DFT results

DD-PBE0 on HSE06 geometries predicts that a native P interstitial (P<sub>i</sub>) in indium(III) phosphide (charge 0, spin 1/2, about Cs symmetry, nucleus: P with 4 In at 2.55 to 2.58 Å, 3.4 Å from the atom with the most spin, mean of 2 alike) (remark: the isotropic part lacks core polarization) has an isotropic ³¹P hyperfine coupling a of 82.4 MHz and an axial ³¹P hyperfine coupling b (A∥ = a + 2b) of 6.75 MHz.
DFT-HSE06 gives the vacancy–P complex (V<sub>O</sub>–P<sub>Si</sub>) in alpha-quartz silicon dioxide (P3<sub>2</sub>21) (charge 0, spin 1/2, about C1 symmetry, nucleus: P with 3 O at 1.60 to 1.64 Å, part of the defect, 2.62 Å from the atom with the most spin) (remark: the isotropic part lacks core polarization) an isotropic ³¹P hyperfine coupling a of 1712 MHz and an axial ³¹P hyperfine coupling b (A∥ = a + 2b) of 85.2 MHz.
DD-PBE0 on HSE06 geometries predicts that a H interstitial defect (H<sub>i</sub>) in gallium(III) phosphide (charge 0, spin 1/2, about C3v symmetry, nucleus: P with 1 H at 1.50 Å and 4 Ga at 2.38 to 2.63 Å, 2.63 Å from the atom with the most spin) (remark: this charge is never the stable one; the isotropic part lacks core polarization) has an isotropic ³¹P hyperfine coupling a of 153 MHz and an axial ³¹P hyperfine coupling b (A∥ = a + 2b) of -11.7 MHz.
DD-PBE0 on HSE06 geometries gives the vacancy–P complex (V<sub>N</sub>–P<sub>Si</sub>) in β-trisilicon tetranitride (charge +1, spin 1/2, on the N site with 3 Si at a mean 1.74 Å, about C1 symmetry, nucleus: P with 3 N at 1.68 Å, part of the defect and with the most spin) (remark: this charge is never the stable one; the isotropic part lacks core polarization) an isotropic ³¹P hyperfine coupling a of 1674 MHz and an axial ³¹P hyperfine coupling b (A∥ = a + 2b) of 113 MHz.
DD-PBE0 on HSE06 geometries gives P on Si's site next to a vacancy of C in 4H-SiC (P63mc) (4H polytype, charge 0, spin 1/2, on the quasi-cubic site of C and the quasi-cubic site of Si, about Cs symmetry, nucleus: P with 3 C at 1.85 to 1.86 Å, part of the defect, 3.13 Å from the atom with the most spin) (remark: the isotropic part lacks core polarization) an isotropic ³¹P hyperfine coupling a of -21.0 MHz and an axial ³¹P hyperfine coupling b (A∥ = a + 2b) of -4.09 MHz.
r2SCAN on HSE06 geometries gives a P-for-Si substitution (P<sub>Si</sub>) in sinoite (disilicon dinitride oxide) (charge 0, spin 1/2, about C1 symmetry, nucleus: P with 1 O at 1.69 Å and 3 N at 1.70 to 1.81 Å, part of the defect and with the most spin) (remark: this charge is never the stable one; the isotropic part lacks core polarization) an isotropic ³¹P hyperfine coupling a of 3175 MHz and an axial ³¹P hyperfine coupling b (A∥ = a + 2b) of 123 MHz.
DFT-HSE06 predicts that a P-for-Al substitution (P<sub>Al</sub>) in aluminium nitride (charge +1, spin 1/2, about Cs symmetry, nucleus: P with 4 N at 1.75 to 1.84 Å, part of the defect and with the most spin) (remark: this charge is never the stable one; the isotropic part lacks core polarization) has an isotropic ³¹P hyperfine coupling a of 1042 MHz and an axial ³¹P hyperfine coupling b (A∥ = a + 2b) of 112 MHz.